{"compound": "amorphous InGaZnO4 (cooled at 3 K/ps)", "system": "Ga atom (bonded to 4 O at 1.84 to 1.87 Å), defect-free, quenched sample 3", "method": "LAK on r2SCAN geometries", "remark": "such values missed their lab check; a learned potential made the glass; the sign means little, as η is near 1", "quadrupole coupling C_Q of ⁷¹Ga [MHz]": -14.4}